First-principles data

Task: estimate the r2SCAN+rVV10 result for Ba₂La₂Bi₃ (I2₁3, No. 199).
Answer: largest atomic magnetic moment 0.22 μB, μ0M 0.04 T, Fermi-level spin polarization magnitude 86 % and energy by which FM order is favored over the best competing order 12 meV per magnetic atom

Q: What does r²SCAN give for KBa₇Ir₄Ta₄O₂₄ (P4̄3m, No. 215) (remark: the magnetic order is undecided)?
A: The largest atomic magnetic moment is 0.11 μB, the μ0M is 0.02 T, the Fermi-level spin polarization magnitude is 55 % and the energy by which FM order is favored over the best competing order is 2.2 meV per magnetic atom.

Task: estimate the r²SCAN result for Ge₃Mo₄N₃ (P6₃/mcm, No. 193).
Answer: largest atomic magnetic moment 0.73 μB, μ0M 0.00 T, Fermi-level spin polarization magnitude 0.00 % and energy by which FM order is favored over the best competing order -32.7 meV per magnetic atom

Q: What does GGA-PBEsol give for LaCoGe (P4/nmm, No. 129) (remark: the magnetic order is undecided)?
A: The largest atomic magnetic moment is 0.46 μB, the μ0M is 0.07 T, the Fermi-level spin polarization magnitude is 26 % and the energy by which FM order is favored over the best competing order is 1 meV per magnetic atom.

Task: estimate the r²SCAN result for AcMgNi4 (F-43m).
Answer: largest atomic magnetic moment 0.25 μB, μ0M 0.10 T, Fermi-level spin polarization magnitude 64 % and energy by which FM order is favored over the best competing order 6 meV per magnetic atom

Q: What does r²SCAN give for Cu₆NbO₈ (I422, No. 97)?
A: The largest atomic magnetic moment is 0.45 μB, the μ0M is 0.00 T, the Fermi-level spin polarization magnitude is 0.00 % and the energy by which FM order is favored over the best competing order is -40 meV per magnetic atom.

Q: What does r2SCAN+rVV10 give for GdIn₁₆VAs₆Se₃₆ (P1, No. 1) (remark: the magnetic order is undecided)?
A: The largest atomic magnetic moment is 6.98 μB, the μ0M is 0.04 T and the energy by which FM order is favored over the best competing order is -1 meV per magnetic atom.

Task: estimate the r2SCAN0 result for SrPd7ClF15 (R3).
Answer: largest atomic magnetic moment 1.53 μB, μ0M 0.07 T and energy by which FM order is favored over the best competing order -30 meV per magnetic atom